Calculated properties

According to HSE, oxygen vacancy (V_O) in amorphous indium gallium zinc oxide with In:Ga:Zn = 4:1:1 (remark: a learned potential made the glass; not checked against measurements; the RPA puts such levels lower in energy; some of its traps are shallow in r2SCAN, and may ionise in a larger cell; leaves out sites that trap nothing; at some sites another trap is over 1 eV lower) has a SD of the (+2/0) CTL over sites, with any downhill hop taken in both charge states of 0.27 eV.

According to r²SCAN, the Al-Cl pair (Al on Mo's site and Cl on Mo's site) in cubic molybdenum [#229] (cell with 108 lattice sites, actual separation 4.15 Å, nominal site separation 4.46 Å, 2 mutual host neighbours) has a shortest chlorine-molybdenum distance of 2.49 Å and an off-center displacement of Cl of 0.44 Å.

According to ωB97M-V/C-PCM//B3LYP-D4, the aqueous cleavage of the Si-C bond of SiF3-CH2SiH3 (a cluster model of SiC or SiCO) by water (helped by ethylenediamine) (3 further explicit waters, etchant at 1 mol/L, associative path) (remark: this method missed its lab check) has a ΔG of the product complex vs. separated reactants (25 °C) of -116.1 kJ mol⁻¹.

At the PBE0-D3(BJ)//ωB97X-D3(BJ) level, the pre-reactive complex for gas-phase ligand exchange between WH3Cl2 and AlH3 to form WH4Cl and AlH2Cl (total electron spin 1/2) (remark: not checked against measurements; strong spin-orbit coupling is left out) shows a relative enthalpy at 298 K (vs. separated reactants) of -149.8 kJ mol⁻¹.

At the r²SCAN level, a S_{N}-C_{N} pair in zinc-blende boron nitride (ground-state configuration in each charge state) (remark: not checked against measurements) shows a donor level (+1/0) above E_v of 0.14 eV, a d(E_T − E_V)/dp, +1/0 level of 0 meV/GPa and a linear pressure coefficient of E_CBM − ε(+1/0) of 4 meV/GPa.

At the G0W0@r²SCAN + r²SCAN+rVV10 relaxation energies level, As on Mg's site in Mg3CdTe4 [P-43m] (an ordered alloy) (remark: spin-orbit coupling matters here, and is left out; a charge may not be stable; the host's gap may be too narrow; not converged with the cell's size; not checked against measurements) shows a double acceptor level (-1/-2) above E_v of 3.19 eV.

At the ωB97X-D3(BJ) level, the gas-phase protolysis WBr5 + HCOOH → W(HCOO)Br4 + HBr shows a reacting W-Br bond length in reactant 1 of 2.39 Å, a Mayer bond order of the first reactant's reacting tungsten–bromine bond of 1.20, a Hirshfeld charge of W in the first reactant of 0.39 e, a length of the reacting H–O bond in the second reactant of 0.97 Å and a Mayer's bond order for the reacting hydrogen-oxygen bond in the second-listed reactant of 0.95.

At the rev-vdW-DF2 level, an ordered monolayer of the thiol C8H18S (R-SH → RS* + H*, R = octyl, H* on a surface anion) on unmodified MgO (100) surface (3.79 molecules/nm², 1 per cell) (remark: this kind of calculation missed its lab check; such tilts were far too large; protons moved, so the layer isn't quite the equation's product) shows a chain tilt angle from the surface normal of 48 deg.

According to rev-vdW-DF2, Sc-terminated ScSi(010) with one Si atom 5.4 Å below the surface replaced by Sb (b > a > c) (remark: this method missed its lab check on pure metals; run without spin, though it may be magnetic) has a substitutional impurity formation energy (μ_Sb set by gaseous SbH3 minus 3/2 H2, μ_Si by bulk solid Si) of -0.72 eV.

At the HSE level, interstitial H near the orthorhombic HfO2(100)/amorphous SiO2 interface (1.0 Å from interface 2 in a-SiO2, bonded to 1 O for q = +1 and to 1 Hf + 1 Si for q = -1) (remark: one site in one model) shows a spin-only total magnetic moment of the supercell, charge state -1 of 0.00 μ_B, a distance from the H atom to its nearest bonded neighbor, Si, in the -1 charge state of 1.637 Å and a partial charge of the hydrogen atom from intrinsic atomic orbitals, charge state -1 of -0.28 e.

According to rev-vdW-DF2, BF2 adsorbed on Ir(100) has a q_ads (Bader) of 0.08 e, an adsorbate-induced work function change, one adsorbate per 1.19 nm² of 0.25 eV and an ω_max of the adsorbate (harmonic) of 1255 1/cm.

At the r²SCAN ΔSCF on HSE06 geometries level, an As atom (bonded to 1 Ga at 2.48 Å, 1 As at 2.48 Å and 1 In at 2.63 Å; 1.4 Å from the defect's centre; 1.0 Å into the In0.5Ga0.5As from the interface) at an As dangling bond (backed by one As, one Ga and one In) with added F (charge -2; at the interface) in a stack of Al2O3 on As-terminated In0.5Ga0.5As(001) (remark: atoms' shifts narrowly missed their lab check; one small model of the interface; the alloy is an ordered stand-in; the passivant doesn't stay bonded at the defect; the defect has rebonded away from its first site) shows a change in the same atom's As 3d binding energy on introducing the defect of -1.48 eV.